DFT results

1. amorphous oxide with a metal composition of In:Ga:Zn = 1:2:1, O atom (bonded to 3 Ga; 2.62 Å from the defect) at an O vacancy (charge +2; the missing O was bonded to 1 In, 1 Ga and 1 Zn; nearest metals Zn at 2.5 Å, In at 2.8 Å, Ga at 2.9 Å, Ga at 3.2 Å and Zn at 3.3 Å): DFT-r2SCAN (remark: not checked against measurements; a learned potential made the glass; without the cell's charged background, about 0.2 eV higher per unit of positive charge; with the core hole its sign may differ) O 1s binding energy shift without final-state effects, relative to the O average in the defect-free film 0.90 eV, O 1s binding energy shift in the initial-state approximation, relative to the same atom without the defect 0.24 eV
2. amorphous In-Zn-O with In:Zn = 1:2, O atom (bonded to 1 In and 3 Zn; 2.93 Å from the defect) at an O vacancy (charge +2; the missing O was bonded to 1 In and 3 Zn; nearest metals Zn at 2.0 Å, Zn at 2.1 Å, Zn at 2.5 Å, In at 2.8 Å and In at 2.9 Å): DFT-r2SCAN (remark: not checked against measurements; a learned potential made the glass; includes a lasting rearrangement of the glass; without the cell's charged background, about 0.2 eV higher per unit of positive charge; with the core hole its sign may differ) O 1s binding energy shift without final-state effects, relative to the O average in the defect-free film 0.24 eV, O 1s binding energy shift in the initial-state approximation, relative to the same atom without the defect 0.14 eV